With r²SCAN+rVV10, we obtain for Rb3USe4 in P2/c a maximum integrated spin magnetization within an atomic sphere of 1.35 Bohr magnetons. With r²SCAN+U, we obtain for CuMn(SeO4)2 in C2/m a maximum integrated spin magnetization within an atomic sphere of 4.23 Bohr magnetons.